Calculated properties

Cd2GeAs4 in #62, Sb-for-Ge substitution, on 1 of 4 sublattice sites
functional: LDA
remark: doubtful: it includes the strain energy of another functional's geometry
substitution energy: 0.74 eV

ZrInAgTe3 in #2, As-for-Te substitution (3-fold site), on 1 of 18 sublattice sites
functional: PET-OMat-S (machine-learned potential)
substitution energy: 0.63 eV

Cd3Se2Te in #43, P-for-Se substitution (site 2 of 3), on 1 of 8 sublattice sites
functional: HSE06
remark: doubtful: it includes the strain energy of another functional's geometry
substitution energy: 2.55 eV

ilmenite-type ZnGeO3 in R-3, Nb substituting for Zn, 1 in 8
functional: MACE-MPA-0 (machine-learned potential)
substitution energy: -0.20 eV

Ti3NbC2N2 in R3m, Si substituting for C (next to 6 Ti), 1 in 8
functional: BEEF-vdW
remark: doubtful: it includes the strain energy of another functional's geometry
substitution energy: 3.54 eV

Pt9YMg2 in #123, Sn-for-Mg substitution, on 1 of 4 sublattice sites
functional: r2SCAN+SOC
remark: doubtful: it includes the strain energy of another functional's geometry
substitution energy: 0.77 eV

enargite (Cu3AsS4), Ni-for-Cu substitution (site 1 of 2), on 1 of 12 sublattice sites
functional: r2SCAN+rVV10
substitution energy: 0.34 eV

spinel magnesium orthogermanate, B-for-Ge substitution, on 1 of 8 sublattice sites
functional: r2SCAN
substitution energy: 2.66 eV

Ni4La2SbAs3 in #115, Ga-for-Sb substitution, on 1 of 4 sublattice sites
functional: r2SCAN
substitution energy: -0.36 eV

Sn6InCuAu4 in #146, Li-for-Au substitution (site 1 of 4), on 1 of 8 sublattice sites
functional: HSE06
substitution energy: -0.15 eV

L12 Ir3Ti, Pd-for-Ir substitution, on 1 of 24 sublattice sites
functional: r2SCAN+rVV10
remark: doubtful: it includes the strain energy of another functional's geometry
substitution energy: 0.36 eV

A15 IrCr3, Li-for-Ir substitution, on 1 of 8 sublattice sites
functional: MACE-MPA-0 (machine-learned potential)
substitution energy: 2.48 eV